According to r2SCAN meta-GGA, an O atom (bonded to 1 In, 2 Ga and 1 Zn; 2.80 Å from the defect) at an O vacancy (charge 0; the missing O was bonded to 3 In; nearest metals In at 1.7 Å, In at 2.1 Å, In at 2.4 Å, Ga at 2.9 Å and Ga at 3.5 Å) in a-InGaZnO4 (cooling rate 3 K/ps) (remark: not checked against measurements; a learned potential made the glass; with the core hole its sign may differ) has an initial-state ΔBE(O 1s) vs. the O mean in the defect-free film of -0.13 eV and an initial-state oxygen 1s core-electron binding energy minus that of the same atom without the defect of 0.23 eV.